Calculated properties

According to HSE06+D3(BJ), Al₄SeS₃ [Cm] (on the lattice of Ga4SeS3) has a computed smallest direct gap of 1.718 eV.
At the PBEsol level, Zn₄SSe₃ [P3m1] (at 1.5 GPa) shows a computed smallest direct gap of 1.421 eV.
According to PBEsol+D3(BJ), Li₂RbP [R-3m] has a computed smallest direct gap of 0.600 eV.
At the r2SCAN level, Zn₂Sb₂O₇ [C2/c] shows a computed smallest direct gap of 2.395 eV.
At the r2SCAN level, Ga₂Hf₆C [P4/mmm] shows a volume of 18.6 Å³/atom.
According to HISS, Zn₂CdMgS₄ [P-42m] has a computed band gap of 3.70 eV.
At the SCAN+rVV10 level, Pt₃Rh [Pm-3m] shows a volume of 14.4 Å³/atom.
At the r2SCAN level, Sn₂Cd₂P₃Sb [C2] (remark: without LO-TO splitting) shows a top optical phonon of 328 cm-1.
At the LDA level, GaCuMg₄ [I422] (remark: without LO-TO splitting) shows a top optical phonon of 285 cm-1.
According to PET-MAD-S 1.6+D3(BJ) (machine-learned potential), GaIn₂P₂As [I-4m2] (-1.5% biaxial strain in the (001) plane) has a volume of 23.9 Å³/atom.
According to PBEsol, PdCo₄Ni [P2/m] has a density of states within about 0.2 eV of the Fermi level of 0.864 states/eV per atom, a spin polarisation near the Fermi level of -63.82 %, a shear modulus (Hill average) of 112.4 GPa, a Young's modulus (Hill average) of 290.1 GPa, a largest spin moment on one atom of 1.735 μB and a Poisson's ratio (Hill average) of 0.291.
At the PBEsol level, Al₂In₂PAs₃ [R3m] (+2.25% shear strain between [1-100] and [11-20]) shows a lowest optical phonon at the zone centre (negative if imaginary) of 41.34 cm⁻¹.
At the HSE12s level, Cu₂MgBaP₂ [P-3m1] shows a volume of 18.9 Å³/atom.
At the r2SCAN level, ZnHgSe₂ [P3m1] (on the lattice of HgZnS2) shows a computed band gap of 0.39 eV.
At the r²SCAN+D3(BJ) level, Sn₄GeS₄Se₆ [P3m1] shows a volume of 24.3 Å³/atom.
According to HSE06, V8Ir [I4/mmm] has a volume of 13.0 Å³/atom.
According to r2SCAN, W4Rh [I4/m] (on the lattice of W4Ag) has a density of states within about 0.2 eV of the Fermi level of 0.996 states/eV per atom, a Drude plasma energy (mean over directions) of 4.909 eV, a Drude plasma energy (in the basal plane) of 4.658 eV, a Drude plasma energy (along c) of 5.375 eV, a resistivity times mean free path, ρλ (mean over directions) of 8.660 10⁻¹⁶ Ω m² and a resistivity times mean free path, ρλ (in the basal plane) of 9.733 10⁻¹⁶ Ω m².
According to MACE-MPA-0 (machine-learned potential), Y3SbSe2 [Immm] has a bulk modulus of 66 GPa.
According to r2SCAN, ZnHgSTe [I2₁2₁2₁] (+1.5% uniaxial strain along [001], other dimensions held) has a computed smallest direct gap of 0.617 eV.
At the PBEsol level, ScMg₄Sr [F-43m] shows a volume of 26.3 Å³/atom.
At the LDA level, LiAgPtSn [F-43m] (remark: without LO-TO splitting) shows a top optical phonon of 336 cm-1.
At the N12 level, Zn₃Au₄Ti [P4/mmm] shows an energy of formation of -0.25 eV/atom.
According to N12-SX, filled β-cristobalite-type TaCsN₂ has a mean electron mass of 0.40 m_e.
At the PBEsol level, ScHgOSe [C2/m] shows a bulk modulus of 50 GPa.